Computed values

* rozenite (FeSO4·4H2O): r2SCAN+U+rVV10 (remark: the magnetic order is undecided) magnetic moment 0.00 μB per atom
* SbAsTeSe2 [R3m]: r2SCAN+rVV10 density 5.99 g/cm³, energy above competing phases 51 meV/atom, cohesive energy 2.87 eV/atom
* CsPO3 [P21/c]: evGW0 calculated band gap 9.22 eV
* InSnAs [Imm2]: r2SCAN+rVV10 volume 30.4 Å³ per atom
* Fe2Co5 [C2/m]: r2SCAN meta-GGA magnetic moment 2.18 μB per atom
* Ti6VO12 [P1]: r2SCAN+U formation energy -3.13 eV per atom
* Ge3Te2Se(10-10) slab [P-3m1]: r2SCAN+rVV10 surface energy 0.40 J/m²
* CuBeGaSe3 [Cm], (010) surface: r2SCAN meta-GGA ionization energy 5.35 eV
* Ti3SbN [Pm-3m]: r2SCAN meta-GGA density 6.26 g/cm³, energy above competing phases 149 meV/atom, cohesive energy 5.26 eV/atom, states at Fermi level 0.67 per eV per atom
* MgZr2Ag [P4/mmm]: r2SCAN meta-GGA largest atomic moment 0.41 μB, magnetisation 0.00 T, size of the spin polarisation at Fermi level 0.00 %, lead of parallel spins over the best other order -21 meV per magnetic atom
* Sn4TeS3 [Pm]: r2SCAN+rVV10 density 5.42 g/cm³, energy above competing phases 32 meV/atom, cohesive energy 3.63 eV/atom
* Tm6Ni2Hg(101) slab [Immm], without spin polarization: r2SCAN meta-GGA surface energy 1.21 J/m²
* HfTi5N5(20-1) slab [C2/m]: r2SCAN meta-GGA surface energy 1.71 J/m²
* Zr5Bi(0001) slab [R32]: r2SCAN meta-GGA surface energy 1.40 J/m²
* LiZn2InSe4 [I-42m]: r2SCAN+rVV10 volume 23.9 Å³ per atom
* RaSiN2 [Cmce]: r2SCAN meta-GGA shear modulus 41 GPa, Young's modulus 108 GPa
* O3-NaVO2: r2SCAN meta-GGA density 4.26 g/cm³, energy above competing phases -45 meV/atom
* MnSeO3 [Pnma]: the RPA on the spins' coupling (on r2SCAN+U's orbitals) lead of parallel spins by the RPA -12 meV per magnetic atom, coupling across one anion by the RPA -2.1 meV
* NaNi4P3 [P4/mmm]: r2SCAN meta-GGA shear modulus 69 GPa, Young's modulus 177 GPa
* CsDy2Ag3Te5 [Cmcm]: r2SCAN+rVV10 shear modulus 20 GPa, Young's modulus 51 GPa
* Ga3AlSb4 [P-43m]: the RPA on formation and cohesion (on r2SCAN's orbitals) cohesive energy by the RPA 3.05 eV per atom, formation energy by the RPA -0.255 eV per atom
* Mg2NF [I41/amd]: diffusion Monte Carlo on cohesion (with LDA's fixed nodes) cohesive energy by diffusion Monte Carlo 4.20 eV per atom
* Mn2FeGa [Imm2]: r2SCAN+DMFT at 600 K with a fixed double counting, paramagnetic paramagnet's gap by DMFT 0.0 eV, largest instantaneous local moment along one axis by DMFT 3.03 μB, paramagnet's largest lasting local moment along one axis by DMFT 2.58 μB
* Ba2GaGe [Amm2]: r2SCAN meta-GGA volume 34.7 Å³ per atom
* Li2O [Pnma]: r2SCAN meta-GGA formation energy -1.89 eV per atom; vs experimental value: Li2O (cubic, Fm-3m): formation enthalpy = -597.9 kJ/mol (298.15 K)
* La2TiN3(11-1) slab [C2/c]: r2SCAN meta-GGA work function 2.55 eV
* Nb2TcOs [Fm-3m]: r2SCAN meta-GGA formation energy -0.34 eV per atom
* La5Sb4S [R-3m]: derived from r2SCAN and from the RPA on formation and cohesion (on r2SCAN's orbitals) disagreement between the RPA's formation energy and the functional's 0.143 eV per atom
* La3Ni2In3 [C2/m]: r2SCAN meta-GGA density 7.30 g/cm³, energy above competing phases 23 meV/atom, cohesive energy 4.09 eV/atom, states at Fermi level 0.61 per eV per atom
* SrCd2As2 [P-3m1]: AFQMC on cohesion (with the RPA's size correction) cohesive energy by AFQMC 2.62 eV per atom, share of the cohesive energy that comes from correlation 48 %
* Ti3Se4 [Cmm2]: r2SCAN meta-GGA largest atomic moment 1.02 μB, magnetisation 0.00 T, size of the spin polarisation at Fermi level 0.00 %, lead of parallel spins over the best other order -46 meV per magnetic atom
* Tl2HgSnSe4 [I-42m]: the RPA on formation and cohesion (on r2SCAN's orbitals) (remark: from white Sn) formation energy by the RPA -0.45 eV per atom